crystal; system; theory; remark; result
isolated Pt adatom on strained Cu(111) (in-plane εxx = εyy = −1.5%); -; RPBE; not checked against measurements; hopping diffusion barrier in the easiest direction 0.034 eV
solid Cu(C14H28N3OS)2 (C14H28N3OS has SMILES CC(C)N(C(=O)N=C([S-])N(C(C)C)C(C)C)C(C)C); molecular crystal, space group P-1, 1 formula unit per primitive cell; r2SCAN+rVV10//rev-vdW-DF2; "the same calculation in rev-vdW-DF2 missed its lab check on differences between like compounds; melting and decomposition are ignored; a very soft mode may overstate the entropy and pressure"; "log10 of the vapor pressure in Pa (25 °C) -15.8; log10 of the vapor pressure in Pa (225 °C) -0.8; log10 of the vapor pressure in Pa (275 °C) 1.2; log10 of the vapor pressure in Pa (325 °C) 2.8; sublimation temperature at a vapor pressure of 1 Torr 576 K"
Ga-Zn-O in the amorphous phase (Ga:Zn at. ratio 1:2); "O atom (bonded to 1 Ga and 2 Zn; 3.13 Å from the defect) at interstitial H (charge -1; as a hydroxyl; nearest metals Ga at 2.4 Å, Zn at 2.4 Å, Zn at 2.5 Å, Zn at 2.6 Å and Zn at 2.7 Å)"; r2SCAN meta-GGA; "not checked against measurements; a learned potential made the glass; metals trap two of the electrons, and in HSE06 such forms are almost never as stable as charge +1; without the cell's charged background, about 0.2 eV higher per unit of positive charge; with the core hole its sign may differ"; "initial-state O 1s binding-energy shift (relative to its element's mean in the defect-free film) -0.05 eV; initial-state O 1s binding-energy shift (relative to the same atom without the defect) 0.11 eV"
(110)-oriented germanium in which every top surface atom carries one H atom; "etch step (*Ge)(*GeH)GeF2 + HF(g) + H2O(g) → (*GeH)GeF3 + *GeH + H2O(g) (HF breaking the Ge-Ge back bond, with H2O as the proton's relay; once the site has reacted with 1 HF), supercell cross-section 1.36 nm²"; RPBE//r2SCAN+rVV10; not checked against measurements; "co-adsorption energy of both molecules before reaction (negative if bound) -0.46 eV; reaction energy (from the separated reactants to the separated products, at the best site found) -0.59 eV"